B1 C1 Pd1 Y1 (P4/nmm, #129), Pd_Y (q = 0) defect, 32-atom cell by HSE06 -> density of electronic states g(E) within roughly 0.4 eV on either side of the Fermi level 0.165 states/eV per atom
Cr4NiGaS8 (I-4m2), neutral Ga-on-Cr antisite, 28-atom cell by r²SCAN -> average outward displacement of the defect's nearest neighbors 0.036 angstrom, largest host-atom relaxation distance 0.077 angstrom
Pt1 Ru2 Sc3 (P4/mmm, #123) by r²SCAN+SOC (remark: doubtful: it includes the strain energy of another functional's geometry) -> ΔHf -0.90 eV per atom
As3 B1 Ga3 N1 (Cm, #8), (010) facet, 7.3 Å film by PBEsol -> surface energy 0.34 J m-2
Al2 Ni1 Sr1 (Cmcm, #63), Tl_Al defect, 1 in 16 by r²SCAN -> substitution energy 0.73 eV
LaAg4Al2, (100) film, about 10 Å thick (on the ordered crystal's own axes), with Au for the outermost Ag by HSEsol (remark: doubtful) -> density of electronic states g(E) within roughly 0.2 eV on either side of the Fermi level 0.399 states/eV per atom
Co4 Cu1 Pt5 (P4/mmm, #123) by r²SCAN -> density of electronic states g(E) within roughly 0.4 eV on either side of the Fermi level 0.769 states/eV per atom, near-EF spin polarization -57.38 %, largest on-site spin moment 2.186 Bohr magnetons
S9 Se1 Ta2 W3 (R3m, #160), v_S (q = 0) defect (site 5 of 9), 45-atom cell by HSE06 -> density of electronic states g(E) within roughly 0.4 eV on either side of the Fermi level 0.175 states/eV per atom
half-Heusler LiGaSi, (110) facet, 4.1 Å film by HSE06 -> CBM depth below vacuum 3.24 eV
B2 Ni3 Pd1 (Fmm2, #42) by r²SCAN -> ΔHf -0.17 eV per atom
Ca1 N2 Ta1 (R-3m, #166), (10-10) facet, 4.5 Å film by PBEsol -> WF 3.08 eV
As2 C2 Hf1 Ta3 (P3m1, #156), (11-20) facet, 5.0 Å film by HSE06 -> WF 4.24 eV